Calculated properties

Calculations on B2 YRh with rev-vdW-DF2 yield a Rh spin magnetic moment m$_s$ of 0.00 Bohr magnetons. Calculations on pyrite-type RhSe$_2$ with B3LYP yield a Rh spin magnetic moment m$_s$ of 0.49 Bohr magnetons.